First-principles data

[DFT-HSE06] bixbyite In₂O₃, Ru substitutional on In (RuIn), charge +2, spin 3/2, on the In site with 6 O at a mean 2.18 Å, about S6 symmetry, nucleus: Ru with 6 O at 1.96 to 1.97 Å, part of the defect and with the most spin (remark: transition-metal guests' couplings missed their lab check; the orbital term is left out, and may be large): isotropic hyperfine coupling constant a_iso for ruthenium-101 = 65.5 MHz, ¹⁰¹Ru anisotropic hyperfine constant b (A∥ = a + 2b) = -1.39 MHz
[optB88-vdW//rev-vdW-DF2] SiFCH₃ adspecies on the Si-terminated (011) surface of IrSi (cell axes b < a < c) (remark: the same calculation in rev-vdW-DF2 missed its lab check): formation energy with CH₄(g), SiH₄(g), HF(g) and H₂(g) as reference species = -2.51 eV
[r2SCAN+rVV10 on rescaled PBEsol geometries] Ru in P6₃/mmc, #194, large island, one atomic layer thick, on the (0001) facet, unreconstructed, Wulff shape at 0 K from the close-packed steps (A and B in turn) and the open step along [1-100] (remark: this method missed its lab check; not converged with the slab's thickness or the k-mesh; run without spin, though a magnetic state lies lower): ratio of maximum to minimum island width = 1.13, share of the island's perimeter (taken by the close-packed steps (A and B in turn)) = 93 %, proportion of the island's total edge length formed by [11̄00]-oriented open steps = 7 %
[PBEsol ΔSCF on r2SCAN+rVV10 geometries] bare Al(111), N atom (in C2H6N; bonded to 2 C, and to 2 Al of the surface) of the adsorbed product of the step SiMe3* → SiMe2* + Me* (earlier: SiMe3(NMe2) dissociates at its bond to NMe2), coverage 0.91 per nm² (remark: not checked against measurements; the product may have lower forms): N 1s core-level shift vs. N bound to 2 C and Si in gas-phase DMATMS after adding the work function of the adsorbate-free surface = -0.78 eV
[rev-vdW-DF2] atomic O on the Al/Ir-terminated IrAl(110) surface, the most weakly bound atom of an adsorbed layer of 5.9 O atoms/nm² (3 per cell), with the others left on the surface, most stable site: height of O relative to the top atomic plane of the clean surface = 1.05 Å, shortest O–Al distance = 1.82 Å, shortest O–Ir distance = 2.18 Å, distance from O to its nearest O neighbor in the adlayer = 3.02 Å, AIM atomic charge q_O = -1.36 e
[ωB97M-V//r2SCAN+rVV10] GaCl₃ on am-HfO₂ with a surface OH concentration of 6.7×10¹⁴ cm⁻², molecular adsorption, coverage 0.84 nm⁻² (remark: not checked against measurements; one small patch, and a learned potential made the glass; counts from the monomer, though the vapour can be largely dimers; a bond of the surface opens): ΔE_ads (negative means binding) = -2.32 eV
[DFT-PBEsol] 4H-CSi in P6₃mc, #186, Si-vacancy-assisted migration of Si-site P, path: the lowest for long-range travel within one plane, charge +1 (remark: a change of spin could lower the barrier; not checked against measurements): migration energy barrier = 6.23 eV
[PBE0-D3(BJ)//ωB97X-D3(BJ)] gas-phase dissociative electron attachment e⁻ + ScCl2(NEtMe) → ScCl2⁻ + NEtMe (remark: not checked against measurements): thermochemical threshold at 0 K = 2.34 eV
[DFT-r2SCAN] amorphous InGaZnO₄ generated with a cooling rate of 270 K/ps, Zn atom (bonded to 4 O; 2.84 Å from the defect) at interstitial H (charge +1; as a hydroxyl; nearest metals Zn at 2.6 Å, Ga at 2.7 Å, In at 2.7 Å, Zn at 2.7 Å and Zn at 2.8 Å) (remark: not checked against measurements; a learned potential made the glass; without the cell's charged background, about 0.2 eV higher per unit of positive charge; with the core hole its sign may differ): Zn 1s binding energy shift without final-state effects, relative to the Zn average in the defect-free film = -0.40 eV, defect-induced initial-state shift in the Zn 1s binding energy of the same atom = 0.01 eV
[HSE06+D3(BJ)//r2SCAN+rVV10] bare monoclinic ZrO2(-111) (remark: a thin slab's edges, which may be those of its other face): valence band maximum relative to the vacuum level = -7.54 eV, conduction band minimum relative to the vacuum level = -2.34 eV
[r2SCAN+rVV10] bare GaP(110), reaction Ga(CH3)3(g) → Ga(CH3)2* + CH3* (dissociative adsorption; Ga(CH3)2 goes to the P atom and CH3 to the Ga atom) at two bonded surface atoms (bare Ga and bare P), lateral cell size 1.25 nm²: Ga–P interatomic distance for the new bond in the product structure = 2.33 Å, C–Ga interatomic distance for the new bond in the product structure = 1.97 Å
[r2SCAN on r2SCAN+rVV10 geometries] Ta(110) (clean surface), adsorbed product of the step Ru(dmbd)(CO)3 → Ru(dmbd)(CO)2* + CO* (dmbd = 2,3-dimethylbutadiene), surface coverage 0.81 nm⁻² (remark: the product may have lower forms): work function after adsorption = 3.95 eV